DFT results

AgCsSeF6 in P312, No. 149 / DFT (r2SCAN) / calculated smallest direct gap: 4.304 eV